First-principles data

Calculations on one H2O molecule in densified amorphous SiO2 (at one cell's bottleneck, in a ring of 7 Si and 7 O atoms, centred 2.16 Å from the nearest atom of the undisturbed glass, closest contact H to O 1.87 Å) with r2SCAN+rVV10 (remark: the glass is a bond-switching model; a lower path may be missing) yield a diffusion jump length λ of 3.8 angstrom, a max. net displacement of a matrix atom in the diffusion jump of 0.4 angstrom, a single-hop migration barrier from the shallower site (coarser settings) of 0.51 eV and a single-hop migration barrier from the deeper site (coarser settings) of 1.02 eV. Calculations on one HCl molecule in Si₃₆O₇₅H₆ model of amorphous SiO₂ with a 1:6 OH-to-Si ratio (in the limiting constriction of one cell, whose centre lies 2.42 Å from the nearest atom of the undistorted network, shortest contact 2.29 Å for H···O) with r2SCAN+rVV10 (remark: the glass is a bond-switching model; a lower path may be missing) yield a diffusion jump length λ of 2.5 angstrom, a max. net displacement of a matrix atom in the diffusion jump of 0.9 angstrom, a single-hop migration barrier from the shallower site (coarser settings) of 0.10 eV and a single-hop migration barrier from the deeper site (coarser settings) of 0.36 eV.